HSEsol run on alpha-quartz SiO2 (P3221), vacancy of Si next to interstitial H, in its lowest form at each charge (remark: depends on the cell's size; not checked against measurements) finished: minimum eigenvalue of the elastic dipole tensor P(q = -1), electron chemical potential at the VBM (positive for a defect that expands the host) = -24.9 eV, median eigenvalue of Pij for q = -1 and EF = Ev (positive = lattice expansion) = -6.6 eV, largest eigenvalue of the defect force-dipole tensor at charge -1, with the Fermi level at the valence band edge (positive when the defect expands the lattice) = 3.8 eV
r²SCAN+rVV10 run on Cl/Si0.5Ge0.5(100)-p(2×2) (buckled dimers) at 6.5 Cl nm⁻², from the clean surface, removal of one surface atom as GeCl4(g), 1.23 nm² cell (remark: not checked against measurements; an upper bound; one random arrangement of the alloy) finished: removal energy at the easiest site found, with any ligands taken from the surface = 7.02 eV
TASK run on an O vacancy near the interface of amorphous HfO2 on amorphous Al2O3, 1.9 Å into the amorphous HfO2 from interface 1, at a site bonded to 3 Hf (remark: one site in one model; a metastable level in HSE06; the same calculation in HSE06 missed its lab check) finished: defect level (+1/0) above EV of a-HfO2 = 3.71 eV, defect level (0/-1) above EV of a-HfO2 = 3.84 eV, defect level (-1/-2) above EV of a-HfO2 = 4.20 eV
hybrid DFT (HSE06) run on silicon-I, Se–Se complex (Se_Si–Se_Si), in its lowest form at each charge finished: relaxation volume ΔV_rel of the +2 charge state, Fermi energy at the valence band edge = 11.8 Å3, charge-state +2 relaxation volume, Fermi level pinned to the conduction band edge = 6.1 Å3, linear strain dependence of the formation energy under in-plane biaxial tension on (001), defect charge +2, Fermi level pinned at the valence band edge = -91 meV/%, strain derivative of the defect formation energy for uniaxial stress along [110] (tensile strain positive), charge state +2, EF at the VBM, minimum over defect orientations = -102 meV/%, strain coefficient of the formation energy (tension positive) for uniaxial loading along [110] with free lateral relaxation, most positive over orientations, charge +2, Fermi level at EV = 17 meV/%
DFT (r2SCAN) run on amorphous oxide of Ga and Zn in the atomic ratio 1:2, Zn atom (bonded to 4 O; 2.47 Å from the defect) at an O vacancy (charge 0; the missing O was bonded to 1 Ga and 3 Zn; nearest metals Ga at 1.4 Å, Zn at 2.0 Å, Zn at 2.4 Å, Zn at 2.5 Å and Ga at 3.4 Å) (remark: not checked against measurements; a learned potential made the glass; includes a lasting rearrangement of the glass; with the core hole its sign may differ) finished: initial-state Zn 1s binding energy relative to the average for zinc in the defect-free film = -0.01 eV, initial-state ΔBE(Zn 1s) vs. the same atom without the defect = -0.44 eV
HSE06-D3(BJ)//r²SCAN+rVV10 run on (01-12) GaF3 with one additional GaF3 unit, reaction Ga* + F* + HBr(g) → GaBr* + HF(g) at the added Ga atom (originally bonded to 6 F), 2.01 nm² cell (remark: not checked against measurements) finished: energy change on ligand uptake = -0.57 eV
ωB97M-V//ωB97X-D3(BJ) run on gas-phase dissociation Te(NEt2)(OH)⁻ → Te(OH) + NEt2⁻ (remark: not checked against measurements) finished: E_diss at 0 K = 1.88 eV
r²SCAN with half a core hole run on amorphous In-Ga-Zn-O (In:Ga:Zn = 1:2:1), O atom (neighbours Ga at 1.83 Å (which has 4 O), Ga at 1.87 Å (4 O), Zn at 1.93 Å (4 O)), defect-free, quenched sample 7, 1 eV broadening, energy scale calibrated to ZnO's measured peak (remark: not checked against measurements; a learned potential made the glass) finished: O K-edge XAS peak cross-section (1st of 2 peaks) = 1.35 Mb, cross section at the 2nd of 2 maxima in the O K-edge NEXAFS = 0.46 Mb
hybrid DFT (HSE06) run on MgO (Fm-3m), Na on Mg's site next to Na on Mg's site, charge -1, spin 1/2, about C2v symmetry, nucleus: O with 6 Mg at 2.11 to 2.19 Å, 2.64 Å from the atom with the most spin (remark: HSE06, which gave the structure, may spread the hole too far) finished: p-orbital spin population in the atom's PAW sphere = 0.172 electrons
DD-PBE0 run on interstitial oxygen in amorphous InGaZnO4 quenched at 3 K/ps, at a site where it rests at charge 0 as a peroxide ion, with O bonded to Zn at 2.08 Å, Ga at 2.20 Å, Zn at 2.21 Å, and O bonded to Ga at 1.93 Å, In at 2.20 Å (remark: a learned potential made the glass; not checked against measurements, and a related check on crystals missed; a single hole may be bound too weakly; one site in one model; includes a lasting rearrangement of the glass) finished: (-2/-1) charge transition level below the CBM = 1.78 eV, (-2/-1) charge transition level above the VBM = 1.65 eV
DFT (r2SCAN) run on niobium disilicide (NbSi2) (P6222), Sb diffusing by the vacancy mechanism, on Si's site, paired with a vacancy of Si, rich limits set by the pure elements or spontaneous vacancies, ignoring other compounds (remark: this method missed its lab check; diffusion in real samples may be far faster) finished: activation energy of diffusion with equilibrium vacancies, Nb-rich = 2.15 eV, activation energy of diffusion with equilibrium vacancies, Si-rich = 2.95 eV
ωB97M-V//r²SCAN+rVV10 run on amorphous Al2O3 with 7.2 OH per nm², reaction O-H* + SiMe3(NMe2) → O-SiMe3* + HNMe2 (first ligand exchange), 1.11 nm² cell (remark: r2SCAN+rVV10 missed its lab check on barriers; one patch of a glass that a learned potential made; the barrier may be largely the molecule's release from another site; the saddle may be that of another motion) finished: kinetic barrier, largest minimum-to-TS energy rise = 0.91 eV, apparent activation energy (TS relative to the separated reactants) = -0.39 eV, reverse activation energy, taken as the largest rise from a minimum to a saddle point = 1.31 eV
r²SCAN+rVV10 run on otherwise clean GaN(10-10) with one In atom in the nearest like top site that isn't bonded to the site, reaction CH3* + H* → CH4(g) (recombinative desorption) at two bonded surface atoms (Ga-CH3 and N-H), 1.32 nm² cell finished: Bader partial charge of the reacting gallium atom at the transition state = 1.65 e, Bader partial charge of the reacting nitrogen atom at the transition state = -1.62 e, Bader partial charge of the reacting hydrogen atom at the transition state = 0.35 e, Bader partial charge of the reacting carbon atom at the transition state = -0.46 e
RPBE//r²SCAN+rVV10 run on H-terminated 4H-SiC(0001) (one H per top Si) with 3.1 H per nm² replaced by Br, removal of one surface atom as SiBr(g), 0.98 nm² cell (remark: not checked against measurements; an upper bound; on the hexagonally stacked one of this polytype's two terraces) finished: removal energy at the easiest site found, with any ligands taken from the surface = 8.03 eV
DFT (r2SCAN) run on amorphous Ga-Zn oxide (Ga:Zn = 2:1), O atom (bonded to 2 Ga and 2 Zn; 3.76 Å from the defect) at an O vacancy (charge +2; the missing O was bonded to 3 Ga; nearest metals Ga at 1.7 Å, Ga at 1.9 Å, Ga at 2.5 Å, Ga at 3.3 Å and Zn at 3.3 Å) (remark: not checked against measurements; a learned potential made the glass; includes a lasting rearrangement of the glass; without the cell's charged background, about 0.2 eV higher per unit of positive charge; with the core hole its sign may differ) finished: initial-state O 1s binding energy relative to the average for oxygen in the defect-free film = 0.33 eV, initial-state ΔBE(O 1s) vs. the same atom without the defect = 0.05 eV
TASK on r²SCAN geometries run on heavily As-doped diamond (Fd-3m, doping concentration 1.4 × 10²¹ cm⁻³, 0.781% of C lattice sites), periodic array of neutral dopants, at the undoped r2SCAN lattice, no spin-orbit coupling (remark: the same calculation in HSE06 missed its lab check) finished: electron effective mass from the plasma frequency (undoped host, rigid bands, same n) = 0.386 m_0, bare plasma energy for the same number of electrons in the rigid bands of the undoped host = 2.22 eV
HISS run on Si vacancy with added H near the interface of SiO2 on Si(001) (model 2), 2.7 Å into the Si from interface 1 (remark: one site in one model; includes a wider rearrangement of the stack; not checked against measurements) finished: binding energy Eb referenced to an isolated H atom, positive for a bound state, with the defect charge unchanged at +1 = 2.79 eV, binding energy Eb referenced to an isolated H atom, positive for a bound state, with the defect charge unchanged at 0 = 3.10 eV, binding energy Eb referenced to an isolated H atom, positive for a bound state, with the defect charge unchanged at -1 = 2.99 eV, hydrogen binding energy referenced to the free atom for a Fermi level at the silicon valence band edge (positive when bound) = 2.79 eV, binding energy relative to an isolated H atom with the Fermi level at Si midgap (positive = bound) = 3.10 eV, H binding energy with respect to the isolated atom, Fermi energy at the conduction-band edge of Si (positive if binding is favourable) = 2.99 eV
DFT (r2SCAN) run on Ti2AlN (P63/mmc), O trapped at a vacancy of Al, O next to 3 Ti, including the vacancy's formation, O taken from O2 gas, removed Al referred to the pure element (remark: not checked against measurements) finished: solution energy without ZPE correction = -1.18 eV, ZPE-corrected solution energy = -1.15 eV
rev-vdW-DF2 run on elementary step SiH3Cl* → SiH3* + Cl* on NiSi2(111) (Si termination) with CO pre-adsorbed at 7.8 per nm², 1.15 nm² cell (remark: this method missed its lab check on clean surfaces' barriers; the layer has a lower arrangement that the search missed; the surface itself rearranges; counts from the reactant's rearranged layer; the top may be too high, as its layer is in a higher form than the reactant's; the layer is metastable; it binds differently on the clean surface) finished: ETS(covered) − ETS(clean), both relative to the gas phase = 0.52 eV
r²SCAN on HSE06 geometries run on carbon (C) (Fd-3m), B–O complex (B_C–O_C), charge -2, spin 1/2, about C1 symmetry, nucleus: C with 4 C at 1.53 to 1.55 Å, 2.33 Å from the atom with the most spin, the lower in isotropic coupling's size of 2 such finished: integrated spin magnetization in the atom's Voronoi volume = 0.032 electrons
DFT (r2SCAN) run on cubic SrTiO3 (Pm-3m) with W on 6.25% of the Ti sites (1.0×10²¹ cm⁻³), periodic array of neutral dopants, at the undoped r2SCAN lattice, no spin-orbit coupling (remark: not checked against measurements) finished: ΔE on doping of the lowest split VBM level = -0.233 eV, spectral weight carried by the lowest component of the split valence band maximum = 20 %, dopant-induced energy shift of the second-lowest-lying state split from the valence-band edge = -0.082 eV, second-lowest-sublevel spectral weight of the split valence band edge Ev = 79 %
r²SCAN on HSE06 geometries run on monoclinic ZrO2 (P21/c), Ge on Zr's site next to Hf on Zr's site, charge +1, spin 1/2, about C1 symmetry, nucleus: O with 1 Ge at 1.89 Å and 2 Zr at 2.14 to 2.28 Å, 2.63 Å from the atom with the most spin (remark: in a test radical the isotropic part was over 25% off the all-electron value) finished: ¹⁷O A_iso = -4.95 MHz, anisotropic ¹⁷O hyperfine coupling constant b (A∥ = a + 2b) = -7.85 MHz
r²SCAN with half a core hole run on amorphous oxide of In and Ga in the atomic ratio 1:2, random O atom, defect-free (remark: such values missed their lab check; a learned potential made the glass) finished: site-averaged oxygen K-edge X-ray absorption onset for the 8 atoms bound to 2 indium and 2 gallium (taken at 0.25 Mb after 1 eV broadening and calibration to the experimental peak of ZnO) = 532.19 eV, site-averaged oxygen K-edge X-ray absorption onset for the 4 atoms bound to 3 indium and 1 gallium (taken at 0.25 Mb after 1 eV broadening and calibration to the experimental peak of ZnO) = 531.93 eV, site-averaged oxygen K-edge X-ray absorption onset for the 21 atoms bound to 1 indium and 2 gallium (taken at 0.25 Mb after 1 eV broadening and calibration to the experimental peak of ZnO) = 532.47 eV, mean O K-edge centroid energy for 64 sites (528–548 eV window, 1 eV broadening, calibrated against the experimental ZnO peak) = 539.03 eV, centroid energy Ec of the O K-edge X-ray absorption spectrum (integration window 528–548 eV, 1 eV broadening, measured ZnO peak as energy calibrant, smallest value for 64 sites) = 538.25 eV, normalized first moment of the O K-edge XAS over 528–548 eV (1 eV broadening, energy axis aligned to the experimental ZnO peak, highest of 64 sites) = 540.00 eV
DD-PBE0 run on a-InGaZnO (In:Ga:Zn = 2:1:3) with one O atom replaced by F, at an O site originally bonded to Zn at 1.88 Å, Zn at 1.92 Å, In at 2.04 Å (remark: a learned potential made the glass; not checked against measurements; one site in one model; one of its charges may have a lower form; includes a lasting rearrangement of the glass) finished: (-1/+1) charge transition level below the CBM = -0.46 eV
r²SCAN+rVV10 run on Si2H6 on GaN(0001) where each top Ga atom carries either OH (three in four) or H2O (one in four), coverage 0.95 per nm², intact (remark: the slab has an unscreened polarization field; the surface is metastable, as it has a lower form; some Bader basins are ill defined) finished: Bader charge on the adsorbate (net, positive for electron loss) = 0.01 e
PBEsol on r²SCAN geometries run on an extra Cs atom in amorphous Si2N2O, Fermi level at mid-gap (remark: not checked against measurements; a learned potential made the glass; the guest binds to a flaw of the glass in some cells) finished: q of the most stable charge state = 1 e
LAK on r²SCAN geometries run on amorphous In-Ga-Zn-O (In:Ga:Zn = 4:1:1), In atom (bonded to 4 O; to 6 O without the defect; 2.55 Å from the defect) at an O vacancy with one H 4.1 Å away (charge -1; as H on metal; the missing O was bonded to 3 In and 1 Ga; the metals nearest to the vacant site are In at 1.6 Å, In at 1.7 Å, In at 2.5 Å, In at 3.3 Å and In at 3.4 Å) (remark: such values missed their lab check, which had only other elements; a learned potential made the glass; it may ionize in a larger cell; metals trap two of the electrons, and in HSE06 such forms are almost never as stable as charge +1) finished: C_Q(¹¹⁵In) = 221 MHz
RPBE on rescaled r²SCAN geometries run on an extra S atom in amorphous TiN, mean over cells, most stable site half filled in equilibrium with ideal triplet S2 gas (remark: not checked against measurements; a site's energy may be too low, if the glass itself settled; a most stable site has a host atom moved to another place, and a lower one may have been missed; a learned potential made the glass) finished: log10 gas pressure (bar, 25 °C) = -71.7, log10 gas pressure (bar, 100 °C) = -55.2, log10 gas pressure (bar, 400 °C) = -26.3
DFT-PBEsol run on isolated Ta adatom at the A step of stepped Ir(111) (square microfacet) (remark: the same calculation in r2SCAN+rVV10 missed its lab check on metal adatoms) finished: atomic adsorption energy at the ascending step edge, relative to the free atom (negative if bound) = -10.466 eV
DFT (LDA) run on zinc blende GaN with Be on 8.33% of the cation sites and Ti on 8.33% of the cation sites, stress-free, one quasi-random Ga40Be4Ti4N48 cell (remark: not checked against measurements) finished: ΔE vs. wurtzite (B4) = -0.6 meV per formula unit
DFT (r2SCAN) run on cobalt monosilicide (CoSi) (P213), B20 structure, in tension along [100], other stresses relaxed finished: lateral strain normal to both the tensile axis and [010] at 15% elongation = -2.9 %, lateral strain normal to both the tensile axis and [010] at 17.5% elongation = -3.3 %, lateral strain normal to both the tensile axis and [010] at 20% elongation = -3.6 %, lateral strain normal to both the tensile axis and [010] at 22.5% elongation = -4.0 %, lateral strain normal to both the tensile axis and [010] at 25% elongation = -4.5 %, lateral strain normal to both the tensile axis and [010] at 27.5% elongation = -5.0 %
r²SCAN+rVV10//rev-vdW-DF2 run on the reaction NH3* → NH2* + H* on Ru(0001) precovered with 1.3 cod per nm², 1.59 nm² cell, cod: 1,5-cyclooctadiene (remark: not checked against measurements) finished: ΔE_rxn (species adsorbed separately) = -0.30 eV